First-principles data

Q: What does HSE06 on r2SCAN geometries give for a Ga atom (neighbours O at 1.81, 1.81 and 1.84 Å; nearest metal Ga at 2.99 Å; 1.78 Å from the defect) at an O vacancy (charge +1; the missing O was bonded to 2 Ga and 1 Zn; nearest metals Ga at 1.7 Å, Ga at 1.8 Å, Zn at 2.0 Å, In at 3.7 Å and Zn at 3.8 Å) in amorphous InGaZnO4 (remark: a learned potential made the glass; this form is never the stable one in HSE06)?
A: The s-projected atomic spin population (PAW sphere) is 0.040 electrons, the p contribution to the atom's net spin in its projector augmented-wave (PAW) sphere is 0.054 electrons and the net spin of d character in the atom's projector augmented-wave sphere is 0.013 electrons.